Calculated properties

rVV10 predicts that BaVMnP2 (space group I-4m2) (remark: doubtful) has a calculated band gap of 0.0 eV.
HSE06+D3 gives orthorhombic CH$_{3}$Cl$_{3}$Sn (space group Pnma) (at 3 GPa) a calculated band gap of 5.1 eV.
HSE06 predicts that orthorhombic Cs$_{2}$MgGe (space group Cmcm) has a calculated band gap of 0.5 eV.
r2SCAN+rVV10 predicts that Pd2NiIn (space group P4/mmm) (on the lattice of Pd2AuIn) has a calculated band gap of 0.0 eV.
r2SCAN predicts that orthorhombic Mg$_{3}$MoN$_{4}$ (space group Pmn2$_{1}$) (-0.75% biaxial strain in the (010) plane) has a calculated band gap of 3.4 eV.
HSE06 gives cubic V$_{3}$CuN (space group Pm$\bar{3}$m) a calculated band gap of 0.0 eV.
MN12-SX predicts that hexagonal TaMoC$_{2}$ (space group P$\bar{6}$m2) (+6.75% shear strain between [0001] and [11-20]) has a calculated band gap of 0.0 eV.
HSE06 gives hexagonal SnTe$_{2}$ (space group P6$_{3}$mc) a calculated band gap of 0.0 eV.